Simulation summary

monoclinic Pd2BaS4 (P21/m), -1.6% biaxial strain in the (001) plane
functional: HSE06
calculated smallest direct gap: 1.764 eV

orthorhombic In5N2Sb3 (Imm2), +1.6% uniaxial strain along [010]
functional: LDA
density of states within about 0.2 eV of the Fermi level: 0.263 states/eV per atom